r2SCAN meta-GGA run on monoclinic lead(II) titanate(010) surface [#13], Pb termination above 2 O and Ti finished: average surface stress (fxx + fyy)/2 (positive in tension) = 0.3 N/m
r2SCAN+rVV10 run on rhombohedral Tb₇FeI₁₂(11-20) surface [#148], I termination above I (remark: 4f levels left out) finished: average surface stress (fxx + fyy)/2 (positive in tension) = 0.0 N/m
r2SCAN meta-GGA run on orthorhombic SrAgAsO₄(112) surface [#63], O termination above O finished: average surface stress (fxx + fyy)/2 (positive in tension) = 1.2 N/m
r2SCAN meta-GGA run on orthorhombic LaNb₂N₃(011) surface [#71], half a layer of La termination above N finished: average surface stress (fxx + fyy)/2 (positive in tension) = 1.3 N/m
r2SCAN meta-GGA run on zircon-type yttrium chromate(V), (110) surface plane, 2 O termination above YCr finished: average surface stress (fxx + fyy)/2 (positive in tension) = 1.2 N/m
r2SCAN meta-GGA run on tetragonal Ba₃GeO₅(112) surface [#140], half a layer of Ba termination above O finished: average surface stress (fxx + fyy)/2 (positive in tension) = 0.0 N/m
r2SCAN meta-GGA run on monoclinic potassium heptafluoroprotactinate(V) [#15], (10-1) surface plane, F termination above K finished: average surface stress (fxx + fyy)/2 (positive in tension) = 0.0 N/m
r2SCAN meta-GGA run on YAu2Ga [P63/mmc], (10-12) surface, ending in half a plane of Au over YAu finished: average surface stress (fxx + fyy)/2 (positive in tension) = 0.5 N/m
r2SCAN meta-GGA run on hexagonal Ti₃Rh₂In₃(10-10) surface [#189], half a layer of TiIn termination above In finished: average surface stress (fxx + fyy)/2 (positive in tension) = 1.5 N/m
r2SCAN meta-GGA run on NiAs-type titanium monoantimonide(10-12) surface, Sb termination above 2 Ti finished: average surface stress (fxx + fyy)/2 (positive in tension) = 1.0 N/m
r2SCAN meta-GGA run on tetragonal Mg₂ZnIn(100) surface [#123], half a layer of ZnIn termination above 2 Mg finished: average surface stress (fxx + fyy)/2 (positive in tension) = 1.2 N/m
r2SCAN meta-GGA run on tetragonal pentaniobium trisilicide(100) surface [#140], Nb termination above Si finished: average surface stress (fxx + fyy)/2 (positive in tension) = 2.5 N/m
r2SCAN meta-GGA run on Na2GeTeO6 [P-31c], (0001) surface, ending in Na over 3 O finished: average surface stress (fxx + fyy)/2 (positive in tension) = -0.8 N/m
r2SCAN meta-GGA run on hexagonal Ba₁₀Al₃Ge₇(0001) surface [#193], half a layer of Ba termination above 3 Ba finished: average surface stress (fxx + fyy)/2 (positive in tension) = 0.4 N/m
r2SCAN meta-GGA run on tetragonal Mg₄Ni(310) surface [#87], Mg termination above Mg and Ni finished: average surface stress (fxx + fyy)/2 (positive in tension) = 1.1 N/m
r2SCAN meta-GGA run on orthorhombic CaBi₂O₅(023) surface [#63], O termination above O and O finished: average surface stress (fxx + fyy)/2 (positive in tension) = 0.8 N/m